Crystal, Space group, Functional, Remark, Magnetic moment [Bohr magnetons per atom]
FeBrCl, "Pmm2, no. 25", r²SCAN+rVV10, -, 0.00
Tl5Se2Br, "I4/mcm, no. 140", r²SCAN+rVV10, -, 0.00
ThHfSi, "I4/mmm, no. 139", r2SCAN meta-GGA, the magnetic order is undecided, 0.14
LaPd2Ge2, "I4/mmm, no. 139", r2SCAN meta-GGA, -, 0.00
LaNi, "Cmcm, no. 63", DFT (PBE), -, 0.00
AcAuSb, "P6_3/mmc, no. 194", r2SCAN meta-GGA, -, 0.00
Ca2OsH6, "Fm-3m, no. 225", r2SCAN meta-GGA, -, 0.00
RbAcSbH, "P4/nmm, no. 129", r²SCAN+rVV10, -, 0.00
Pb4ZnF10, "I4/mmm, no. 139", r2SCAN meta-GGA, -, 0.00
CaAl6, "P4_2/mnm, no. 136", r2SCAN meta-GGA, -, 0.00
UFeB4, "Cmmm, no. 65", r2SCAN meta-GGA, -, 0.00
ThTeF2, "I-4m2, no. 119", r²SCAN+D4, -, 0.00